DFT results

| Formula | Space group | Theory | Reflectance at a wavelength of 450 nm [%] | Reflectance at a wavelength of 550 nm [%] | Reflectance at a wavelength of 633 nm [%] | Reflectance at a wavelength of 650 nm [%] |
|---|---|---|---|---|---|---|
| Zr2Pt9Zn | P4/mmm | r2SCAN | 61 | 61 | 60 | 60 |
| SnIr$_{2}$Mg$_{4}$Ge | P$\bar{6}$m2 | r2SCAN | 44 | 49 | 52 | 52 |
| Y4Rh2IrCu | P4/mmm | r2SCAN | 38 | 40 | 55 | 57 |
| ZrPt9Zn2 | P4/mmm | r2SCAN | 66 | 62 | 56 | 55 |
| Zn$_{2}$FeSc$_{3}$ | P4/mmm | r2SCAN | 45 | 42 | 41 | 41 |
| CuLa$_{2}$Se | Cmcm | r2SCAN+rVV10 | 32 | 34 | 46 | 50 |
| Sn$_{2}$Rh$_{2}$Ba | P4/nmm | r2SCAN | 47 | 57 | 53 | 52 |
| InAu$_{4}$Pd | C2/m | r2SCAN | 54 | 57 | 67 | 68 |
| Ru$_{2}$MoV$_{5}$ | I4/mmm | r2SCAN | 59 | 60 | 64 | 64 |
| Pt$_{5}$NiMg$_{6}$ | Cmmm | r2SCAN | 60 | 63 | 65 | 65 |
| IrRu$_{3}$V$_{4}$ | Pmmm | r2SCAN | 59 | 57 | 58 | 58 |
| SnIn$_{2}$Ag | P4/mmm | r2SCAN | 87 | 88 | 89 | 89 |
| GaNi$_{7}$Ca$_{2}$P$_{3}$ | I$\bar{4}$m2 | r2SCAN | 47 | 53 | 54 | 56 |
| Co$_{5}$Ti | Cmmm | r2SCAN | 61 | 59 | 58 | 58 |
| CoHfP | Pnma | r2SCAN | 46 | 49 | 54 | 55 |
| Ag$_{3}$Rh$_{2}$Mg$_{3}$ | P$\bar{6}$2m | r2SCAN | 56 | 54 | 63 | 64 |
| Al$_{4}$TiSc$_{3}$ | P4/mmm | r2SCAN | 54 | 58 | 59 | 59 |
| GaIr$_{2}$CaGe | P4/nmm | r2SCAN | 52 | 54 | 55 | 54 |
| SnGa$_{3}$Zn | P2$_{1}$/m | r2SCAN | 80 | 81 | 82 | 82 |
| In$_{4}$Pt$_{4}$Pd$_{5}$ | I4/m | r2SCAN | 52 | 56 | 61 | 62 |
| Sc$_{4}$C$_{2}$AsS | P$\bar{6}$m2 | r2SCAN | 43 | 40 | 39 | 39 |
| Ca3LaMg8 | R3m | r2SCAN | 51 | 75 | 78 | 78 |
| InAu$_{4}$Ag$_{2}$ | I4/mmm | r2SCAN | 61 | 82 | 85 | 85 |
| LaAuGaAl2 | Imm2 | r2SCAN | 53 | 57 | 60 | 61 |